| Crystal | System | Theory | Remark | As 3d5/2 core ionization energy (relative to the vacuum level of the surface with no adsorbate, calibrated using one experimental peak) [eV] |
|---|---|---|---|---|
| GaAs(100)-(2×2), ending in As dimers with one H each | surface As atom (bonded to 2 Ga and As; 0.2 Å below the adsorbate-free surface's top heavy atom) beside reacted SiMe3(NMe2) (turned into C5H16NSi (with H from the slab, with no bond to the surface)), adsorption density 0.78 nm⁻² | PBEsol ΔSCF on r²SCAN+rVV10 geometries | its lab check passed, but had no case like this; its calibration, in a metal, may not carry over; other products may be lower | 45.32 |